{"formula": "gallium(III) nitride", "case": "point defect Co_i, charge +2, spin 3/2, about C3v symmetry, nucleus: N with 4 Ga at 2.00 to 2.09 Å and 1 Co at 2.04 Å, 2.04 Å from the atom with the most spin, mean of 3 alike", "xc": "HSE06", "remark": "the sign means little, as η is near 1", "¹⁴N quadrupole coupling constant e²qQ/h [MHz]": -0.50, "electric field gradient asymmetry parameter": 0.90}
{"formula": "diplatinum silicide", "sg": "I4/mmm", "case": "(211) face, outer planes as cut: Pt/Si/Pt/Pt at depths of 0.0/0.4/0.8/1.7 Å, axes: 4.0 × 4.0 × 6.0 Å", "xc": "r2SCAN+rVV10//rev-vdW-DF2", "remark": "not checked against measurements", "work function [eV]": 4.94, "experimental value": "Pt2Si (I4/mmm): work function = 5.6 eV (approximate mid-value of reported values)"}
{"formula": "aqueous cleavage of the Si-O bond of Si(OH)2-O in the ring Si(OH)2O(Si(OH)2O)3 (a cluster model of SiO2) by F⁻", "case": "explicit solvation by 3 further H2O, 1 mol dm⁻³ etchant, by an associative mechanism", "xc": "r2SCAN-D4/SMD//B3LYP-D4", "remark": "this method missed its lab check", "effective activation Gibbs energy at 25 °C (maximum rise above the lowest preceding minimum, reactants included) [kJ/mol]": 53.3, "log10 of the Eyring rate constant per bond (s⁻¹) at 25 °C and 1 M etchant": 3.5}
{"formula": "gas-phase abstraction pathway from NbI5 + CH3 to NbI4 + CH3I", "xc": "PBE0-D3(BJ)//ωB97X-D3(BJ)", "remark": "the same calculation in ωB97M-V missed its lab check on activation energies", "Δ‡H at 298 K (doublet PES, referenced to separated reactants) [kJ/mol]": -8.5}
{"formula": "oxygen vacancy (V_O) in amorphous indium gallium oxide with In:Ga = 1:2", "case": "mean over samples", "xc": "DD-PBE0", "remark": "a learned potential made the glass; not checked against measurements", "migration energy for long-range transport measured from the global-minimum site, charge state +2 [eV]": 1.60}
{"formula": "Cu2O(100) surface bearing 5.6 bridging OH groups per nm², representing the native oxide of copper", "case": "reaction O-H* + Ru(acac)2(CO)2 → O-Ru(acac)(CO)2* + Hacac (Ru(acac)2(CO)2 = bis(acetylacetonato)dicarbonylruthenium), 1.43 nm² supercell", "xc": "optB88-vdW//r2SCAN+rVV10", "remark": "r2SCAN+rVV10 missed its lab check on barriers; a higher saddle may lie on the way; an unconfirmed saddle", "activation barrier from the adsorbed state [eV]": 1.17, "transition-state energy relative to the separated reactants [eV]": 0.01}
{"formula": "aqueous cleavage of the Si-O bond of SiF3-OAs(OH)2 (a cluster model of arsenic-doped oxide) by water (helped by H3PO4)", "case": "explicit solvation by 3 further H2O, 1 mol dm⁻³ etchant, by an associative mechanism", "xc": "ωB97M-V/C-PCM//B3LYP-D4", "remark": "this method missed its lab check", "effective activation Gibbs energy at 25 °C (maximum rise above the lowest preceding minimum, reactants included) [kJ/mol]": 49.3, "log10 of the Eyring rate constant per bond (s⁻¹) at 25 °C and 1 M etchant": 4.2}
{"formula": "barium-doped HfO2 in the polar Pca2_1 phase, Ba on 3.12% of cation sites with compensating V_O on 1.56% of O sites", "case": "(001) film, 0% biaxial strain, Hf31BaO63 SQS cell, single domain, axis 1 = long axis, axis 3 ∥ P (fluorite reference)", "xc": "r²SCAN", "remark": "not checked against measurements", "C44 [GPa]": 93, "C55 [GPa]": 85, "C66 [GPa]": 122}
{"formula": "Sr2TiO4:Pb (Ruddlesden-Popper structure, 2 Pb in place of Sr per 4 f.u.)", "case": "lowest arrangement found, stress-free, space group P-1, the ideal Ruddlesden-Popper cell's axes a ≤ b", "xc": "PBEsol", "remark": "the same calculation in PBEsol on the r2SCAN+rVV10 structure missed its lab check", "aa component of the electronic dielectric tensor": 5.90, "high-frequency dielectric constant along b": 5.76, "electronic (ion-clamped) permittivity along c": 5.37}
{"formula": "HF attack in water that cleaves the Si–N bond at the Si(OH)-NH corner of a Si4(NH)6 cage (a model of silicon nitride with the other corners H-capped)", "case": "explicit solvation by 3 further H2O, 1 mol dm⁻³ etchant, by an associative mechanism", "xc": "ωB97M-V/SMD//B3LYP-D4", "remark": "this method missed its lab check; ωB97M-V's Si-N barriers are far below those from measured etch rates", "effective activation Gibbs energy at 25 °C (maximum rise above the lowest preceding minimum, reactants included) [kJ/mol]": 15.0, "log10 of the Eyring rate constant per bond (s⁻¹) at 25 °C and 1 M etchant": 10.2}
{"formula": "nickel–iodine neutral-atom pair in isolation", "case": "lowest-lying state found, unrestricted orbitals", "xc": "scalar-relativistic r2SCAN", "remark": "spin-contaminated, so the true ground state's may differ", "Nα − Nβ at R = 0.35 Å": 1}
{"formula": "slab model of the orthorhombic Pca21 Hf0.5Zr0.5O2 (111) surface (free-standing, 5 cation layers)", "case": "polar axis along c, alternating Hf and Zr planes, 1 HF adsorbed per 45 Å² surface cell on each side", "xc": "r2SCAN on r2SCAN+rVV10 geometries", "remark": "not checked against measurements; sensitive to the arrangement of H", "vacuum level of the positively polarized surface relative to the negatively polarized surface [eV]": -1.51}
{"formula": "bond scission in HCO* yielding CH* + O* on hexagonal MoSi2(10-11) terminated by Si atoms", "xc": "harmonic transition-state theory on r2SCAN+rVV10//rev-vdW-DF2", "remark": "the same calculation in rev-vdW-DF2 missed its lab check on barriers", "log10 of the forward rate constant in s⁻¹ at 200 °C": 8.7, "log10 of the forward rate constant in s⁻¹ at 300 °C": 9.5, "log10 of the forward rate constant in s⁻¹ at 400 °C": 10.0, "log10 of the reverse rate coefficient in s⁻¹ per surface site at 300 °C, for unit coverages of the reacting species": -1.6}
{"formula": "a free-standing (100) film of 8 cation layers cut from tetragonal (P42/nmc) ZrO2", "case": "indexed on a 3.6 × 3.6 × 5.2 Å cell, with 3 × (O replaced by 2 F) on each face per 37 Å² cell", "xc": "r2SCAN+rVV10", "remark": "not checked against measurements; it may have no barrier to the lower form; only metastable", "cation interlayer relaxation Δd_7,8 vs. bulk (counted from the higher-E_vac surface) [%]": -4.4}
{"formula": "dissociative (e,2e) reaction of gas-phase Si2H5Cl leading to neutral SiH2ClSiH2 and the H⁺ ion", "case": "parent molecule: chlorodisilane", "xc": "B2GP-PLYP-D3(BJ)//ωB97X-D3(BJ)", "remark": "not checked against measurements", "0 K thermochemical limit for the reaction [eV]": 17.25}
{"formula": "amorphous In-Zn oxide (In:Zn = 2:1)", "case": "In atom (with a share of the trapped electrons; neighbours O at 2.21, 2.22, 2.25 and 2.36 Å; nearest metal Zn at 2.72 Å; 1.84 Å from the defect) at an O vacancy holding one H (charge -1; as H on metal; the missing O was bonded to 3 In and 1 Zn; nearest metals Zn at 1.8 Å, In at 1.8 Å, In at 2.2 Å, Zn at 2.9 Å and In at 3.2 Å)", "xc": "HSE06 ΔSCF on r2SCAN geometries", "remark": "not checked against measurements; a learned potential made the glass; it may ionize in a larger cell; metals trap two of the electrons, and in HSE06 such forms are almost never as stable as charge +1; without the cell's charged background, about 0.2 eV higher per unit of positive charge", "ΔEB(In 3d) with respect to the pristine-film In average [eV]": -0.26}
{"formula": "reaction Ru(CH2CHCHCH2)(PhEt)(g) + 16 CH3CH(CH3)OH(g) → Ru(s) + 16 CH3C(CH3)O(g) + 12 CH4(g)", "case": "PhEt: ethylbenzene", "xc": "rev-vdW-DF2", "remark": "this method missed its lab check, putting depositions too far uphill", "ZPE-uncorrected reaction energy (electronic energies only) [eV]": -1.33, "reaction free energy at 200 °C with each gas at 1 bar [eV]": -11.93, "reaction free energy at 300 °C with each gas at 1 bar [eV]": -13.81, "reaction free energy at 400 °C with each gas at 1 bar [eV]": -15.67}
{"formula": "Cl in place of one Al atom in the top plane of the Al/Ru-terminated RuAl(110) surface", "case": "Cl relaxes off the site", "xc": "RPBE on rescaled rev-vdW-DF2 geometries", "remark": "the same calculation in rev-vdW-DF2 missed its lab check on pure metals", "E_sub (Cl from HCl(g) − ½H2(g), Al to Al(s)) [eV]": 1.78, "solute segregation energy (zero at the corresponding site 4.2 Å deep, negative where this site is more stable) [eV]": -3.64}
{"formula": "bare TiN(100)", "case": "reaction HfCp(OMe)3 → Hf(C5H5)(OMe)2* + OMe* (HfCp(OMe)3 = (cyclopentadienyl)trimethoxohafnium), 1.16 nm² cell", "xc": "rev-vdW-DF2//r2SCAN+rVV10", "remark": "r2SCAN+rVV10 missed its lab check on barriers; crowded by its periodic images", "activation barrier from the adsorbed state [eV]": 1.33, "transition-state energy relative to the separated reactants [eV]": -1.55}
{"formula": "the gas-phase dissociation SnH3(SiMe3)⁻ → SnH3⁻ + SiMe3", "xc": "ωB97M-V//ωB97X-D3(BJ)", "remark": "not checked against measurements; the ion is at best metastable", "ΔE_diss(0 K) [eV]": 0.69}
{"formula": "In,Nb-codoped polar orthorhombic Hf0.5Zr0.5O2 (Pca2₁) with 12.5% In and 12.5% Nb on the cation sites", "case": "at zero stress, single quasirandom Hf12Zr12In4Nb4O64 supercell without domain walls, tensor axes: 1 long axis, 3 along P (P = 0 in fluorite)", "xc": "r2SCAN+rVV10", "remark": "not checked against measurements", "C11 [GPa]": 325, "C22 [GPa]": 377, "C33 [GPa]": 366, "C23 [GPa]": 124, "C13 [GPa]": 90, "C12 [GPa]": 127}
{"formula": "SiGe (F-43m) with In on 3.12% of the Si sites (7.3×10²⁰ cm⁻³)", "case": "ordered alloy, periodic array of neutral dopants, at the undoped r2SCAN lattice, no spin-orbit coupling", "xc": "HSE06 on r2SCAN geometries", "remark": "this method missed its lab check", "calculated dopant-induced band-gap change ΔEg between host-derived band edges [eV]": -0.141}
{"formula": "bare CoSi2(111) slab whose topmost trilayer is Si–Co–Si", "case": "N atom (bonded to 2 C and Hf) of intact adsorbed Hf(NMe2)4, surface coverage 0.91 nm⁻²", "xc": "r2SCAN ΔSCF on r2SCAN+rVV10 geometries", "remark": "not checked against measurements", "N 1s BE shift (initial-state only, adsorbate-free surface WF added, vs. N bound to 2 C and Hf in Hf(NMe2)4 gas) [eV]": 2.13}
{"formula": "hydrogenated amorphous silicon carbonitride (a-SiCN:H, 21 at.% H, Si46N32C26H28 cell)", "case": "one triplet O2 molecule, one cell's bottleneck, ring composition 8 Si, 4 C, 4 N, center 1.68 Å from the nearest unperturbed host atom, shortest guest–host distance 1.87 Å (O–H)", "xc": "r2SCAN+rVV10", "remark": "the glass is a bond-switching model; the search can miss sites where the gas takes an electron or reacts; for the intact gas, which may also react with the glass", "jump length across the barrier [Å]": 5.4, "max. net displacement of a matrix atom in the diffusion jump [Å]": 0.4, "ETS − E(shallower site) for that single hop at coarser settings [eV]": 0.11, "Em of that single hop from its lower-energy site (coarser settings) [eV]": 1.44}
{"formula": "wurtzite GaN containing 8.33 at.% boron relative to total cations", "case": "(0001) thin film, in-plane biaxial strain +1%, one Ga44B4N48 quasirandom supercell, homogeneous ferroelectric switching along the path through the planar h-BN-like configuration", "xc": "LDA", "remark": "not checked against measurements", "switching barrier Eb [meV per formula unit]": 460.5, "E_reversed − E_initial (dopants fixed in place) [meV per formula unit]": 0.0}
{"formula": "SiH3SiHSiH3 adsorbed on Ni-terminated δ-Ni2Si(100) (axes b < a < c)", "xc": "r2SCAN+rVV10//rev-vdW-DF2", "remark": "the same calculation in rev-vdW-DF2 missed its lab check; a bond is so stretched that an adsorbate may be little more than its pieces; some starts fell apart, so it may be short-lived", "energy of formation from SiH4(g) and H2(g) [eV]": -4.40}
{"formula": "Cl(ads) on Ir(111)", "xc": "detailed balance with unit sticking on r2SCAN+rVV10//rev-vdW-DF2", "remark": "the same calculation in rev-vdW-DF2 missed its lab check on binding energies", "log10(k_des/s⁻¹) at 200 °C": -21.4, "log10(k_des/s⁻¹) at 300 °C": -15.1, "log10(k_des/s⁻¹) at 400 °C": -10.8}
{"formula": "clean Mo(110)", "case": "surface Mo atom (bonded to 10 Mo, and to N and Si of the adsorbate; 0.1 Å above the adsorbate-free surface's top heavy atom) beside intact adsorbed SiH3(NiPr2), surface coverage 0.89 nm⁻²", "xc": "r2SCAN on r2SCAN+rVV10 geometries", "remark": "at best metastable, as a reacted form is lower", "net Bader charge of the molybdenum atom in the ground state [e]": 0.25, "q_Bader(Mo) with the core hole (hole charge included) [e]": -0.21}
{"formula": "La3Pt4Zn4", "sg": "Immm", "case": "r2SCAN-optimized geometry with lattice parameters a < b < c", "xc": "LAK", "ballistic conductance per unit area across the (001) plane [×10¹⁵ S/m²]": 0.299, "ballistic conductance per unit area across the (100) plane [×10¹⁵ S/m²]": 0.484, "ballistic conductance per unit area across the (010) plane [×10¹⁵ S/m²]": 0.396, "ballistic conductance per unit area across the (110) plane [×10¹⁵ S/m²]": 0.482, "ballistic conductance per unit area across the (101) plane [×10¹⁵ S/m²]": 0.476, "ballistic conductance per unit area across the (011) plane [×10¹⁵ S/m²]": 0.374}
{"formula": "amorphous In-Ga oxide (In:Ga = 3:1)", "case": "In atom (with a share of the trapped electrons; neighbours O at 2.16, 2.26, 2.29 and 2.44 Å; nearest metal Ga at 2.71 Å; 1.89 Å from the defect) at an O vacancy (charge 0; the missing O was bonded to 1 In and 2 Ga; nearest metals Ga at 1.5 Å, In at 1.9 Å, Ga at 2.4 Å, Ga at 2.7 Å and Ga at 3.5 Å)", "xc": "r²SCAN", "remark": "not checked against measurements; a learned potential made the glass; with the core hole its sign may differ", "In 1s XPS binding energy shift (initial-state approximation) referenced to the mean of all In sites in the defect-free film [eV]": 0.32, "initial-state chemical shift of the In 1s XPS binding energy from the same atom's defect-free value [eV]": 0.12}
{"formula": "bare W(110)", "case": "reaction C3H9Si* + H2O → C3H10OSi + H* at a full inhibitor layer of chlorotrimethylsilane (bound by SiMe3Cl → SiC3H9* + Cl*; 2.0 per nm²), 1.48 nm² cell", "xc": "rev-vdW-DF2//r2SCAN+rVV10", "remark": "r2SCAN+rVV10 missed its lab check on layers' densities and losses; a higher saddle may lie on the way; includes a rearrangement of the surface", "activation barrier from the adsorbed state [eV]": 0.67}
{"formula": "non-crystalline InGaZnO4 with 6.9 surface OH per nm²", "case": "reaction O-AlEt2* + H2O → O-AlEt(OH)* + C2H6 (co-reactant's ligand exchange; following O-H* + AlEt3 → O-AlEt2* + C2H6; the grafted Al is bonded to one O and one OH of the surface), 1.16 nm² surface cell", "xc": "r2SCAN+rVV10", "remark": "one patch of a glass that a learned potential made; the reference surface relaxed to a lower form", "ΔE_ZPE of the intrinsic activation barrier (adsorbed state → TS) [eV]": -0.09, "ZPE(TS) − ZPE(separated reactants) [eV]": 0.03, "zero-point energy correction to the adsorption energy before reaction [eV]": 0.12, "zero-point vibrational contribution to the energy of reaction, from isolated reactants to isolated products [eV]": 0.10}